Calculated properties

WN (space group Pm-3m), hafnium interstitial defect; optB86b-vdW on r2SCAN geometries (remark: not checked against measurements); solution energy (against bulk Hf) -1.53 eV
MoC (space group P-6m2), silicon dopant on a carbon site, rich limits set by the pure elements or spontaneous vacancies, ignoring other compounds; optB86b-vdW on r2SCAN geometries (remark: not checked against measurements); solution energy (Mo-rich, Si from bulk Si) 2.35 eV; solution energy (C-rich, Si from bulk Si) 2.80 eV
amorphous GeO2 network, one HF molecule, at one cell's lowest site, centred 2.63 Å from the nearest atom of the undisturbed glass, closest contact H to O 1.72 Å; PBE0-D3(BJ) on r2SCAN+rVV10 geometries (remark: not checked against measurements; a learned potential made the glass); solution energy (from the free gas, negative if bound) -0.61 eV
an extra Mo atom in amorphous GeSe, charge +3, Fermi level at mid-gap, mean over cells' lowest sites; HSE06 on r2SCAN geometries (remark: not checked against measurements; a learned potential made the glass); solution energy (against a free Mo atom) -4.20 eV
NbB2 (space group P6/mmm), tantalum interstitial defect; r2SCAN (remark: not checked against measurements; the ideal crystal is unstable in this method); solution energy (against bulk Ta) 11.23 eV
IrSi (space group Pnma), tin dopant on an iridium site, rich limits set by the pure elements or spontaneous vacancies, ignoring other compounds; r2SCAN (remark: not checked against measurements); solution energy (Ir-rich, Sn from bulk Sn) 2.21 eV; solution energy (Si-rich, Sn from bulk Sn) 0.75 eV
a-SiO_x with x = 1.5 (simulation cell: Si44O66), one NH3 molecule, at one cell's lowest site, centred 2.2 Å from the nearest atom of the undisturbed glass, closest contact N to Si 1.96 Å; r2SCAN+rVV10 (remark: not checked against measurements; the glass is a bond-switching model); solution energy (from the free gas, negative if bound) -0.76 eV; zero-point correction to the solution energy 0.18 eV
Mo (space group Im-3m), substitutional beryllium; r2SCAN (remark: not checked against measurements); solution energy (against bulk Be) 0.65 eV